Simulation summary

Within HSE06@PBE, the (11-20) surface of LaYO3 (P3m1) (7.6 Å film) is found to have an ionisation energy of 5.35 eV. V_{Cl}⁰ in vacancy-ordered double perovskite WRb₂Cl₆ (Fm3̄m) (relative to the pure elements, supercell of 36 atoms) was studied in vdW-DF-cx (remark: doubtful: it includes the strain energy of another functional's geometry), where its formation energy equals 3.75 eV. In3Ga2P2As3 (Imm2) was studied in PET-OMat-S (machine-learned potential), where its E_form equals -0.26 eV atom⁻¹. Within DFT (LDA), the (110) surface of gamma-TiAl (P4/mmm) (8.0 Å film) is found to have a work function of 4.18 eV. A two-dimensional crystal of orthorhombic Tl₂ClI (Amm2) (1-layer) was studied in rev-vdW-DF2, where its nearest-neighbor distance averaged over all atoms equals 3.117 Å, its thickness d from the bottommost to the topmost atom equals 3.286 Å and its length of lattice vector a equals 4.765 Å. Within DFT-PBE, rhombohedral Cs₂H₆SnO₆ (R3̄) is found to have a density of 3.957 g/cm^3, a nearest-neighbor distance averaged over all atoms of 1.326 Å, a length of lattice vector a of 7.431 Å and a mean bond length at the Cs site for 6-fold coordination of 3.010 Å. rhombohedral In₄NP₂As (R3m) was studied in DFT-PBE, where its E_form equals -0.02 eV atom⁻¹. The (11-20) surface of CsAsF6 (R-3) (3.7 Å film) was studied in DFT (LDA), where its ionisation energy equals 9.36 eV. V_{Al}⁰ (site 1 of 5) in trigonal Al₅InP₆ (P3m1) (calculated in a cell of 48 atoms) was studied in DFT-r2SCAN, where its mean outward NN displacement Δr around the defect equals 0.041 Å and its maximum host-atom displacement equals 0.347 Å. Within DFT (LDA), a (100)-oriented surface of monoclinic PbMg (C2/m) (film thickness 11.0 Å) (remark: doubtful: it includes the strain energy of another functional's geometry) is found to have a surface energy of 0.49 J/m^2. As_{O} in hafnon (HfSiO₄) (1 out of 24) was studied in HSE06@PBE, where its calculated maximum bandgap in the neighbourhood of the Fermi energy equals 2.231 eV, its calculated energy gap between occupied and unoccupied states equals 1.552 eV, its total magnetic moment per cell equals 1 μB and its max. atomic spin moment m_s equals 0.299 μB. Measurements on undoped HfSiO4 (amorphous) find a band gap of 6.0 eV. Hᵢ⁰ in monoclinic Pt₄GeSi₃ (Pm) (relative to the pure elements, supercell of 32 atoms) was studied in DFT-PBEsol, where its formation energy equals 1.29 eV. Within SevenNet-l3i5 (machine-learned potential), Sb_{Si} in monoclinic InScSi₂O₇ (C2) (1 out of 6) is found to have a ΔE_sub of 5.73 eV. A two-dimensional crystal of Sn₂S₃Se was studied in revPBE, where its electron affinity equals 5.11 eV. Te_{I} (site 1 of 3) in monoclinic Mg₂Cs₂Br₃I₃ (Pm) (11.1% Te-doped) was studied in DFT-HSE06 (remark: doubtful), where its total magnetic moment per cell equals 1 μB. V_{Zr}⁰ in scheelite-type ZrSiO₄ (calculated in a cell of 24 atoms) was studied in DFT-PBEsol (remark: doubtful: the moment doesn't fit the electron count, so bands are partly filled on this k-mesh), where its total magnetic moment per cell equals 2.899 μB and its max. atomic spin moment m_s equals 0.762 μB. Within DFT-PBEsol, a (112̄0)-oriented surface of trigonal Sn₃CGe₂ (P3m1) (film thickness 6.1 Å) is found to have a work function of 4.47 eV. A two-dimensional crystal of monoclinic Mo₂WS₆ (Cm) (layer count 2) was studied in PBE+D3(BJ), where its nearest-neighbor distance averaged over all atoms equals 2.403 Å, its thickness d from the bottommost to the topmost atom equals 9.176 Å and its mean interlayer d-spacing equals 6.037 Å. hexagonal NbB₂ was studied in DFT-PBEsol, where its V/N equals 9.1 Å³ per atom. Within DFT-r2SCAN, V_{H}⁰ in alpha-NaH₂N (calculated in a cell of 32 atoms) is found to have a total magnetic moment per cell of 1 μB. A two-dimensional crystal of rhombohedral Sc₂Te₃ (R3̄m) (layer count 3) was studied in PBE+D3(BJ), where its cleaving energy equals 0.44 J/m^2. Within SCAN, Hᵢ⁰ in orthorhombic GeSi₁₁ (Pmm2) (24-atom cell, Si-rich growth conditions) (remark: doubtful: it includes the strain energy of another functional's geometry) is found to have a formation energy of 1.48 eV. Within DFT-PBEsol, orthorhombic ReTaS₂Te₂ (Imm2) is found to have a N(E) within ~0.4 eV of E_F of 0.484 states/eV per atom. A two-dimensional crystal of SnTe₅ was studied in DFT-r2SCAN, where its N(E) within ~0.4 eV of E_F equals 0.359 states/eV per atom.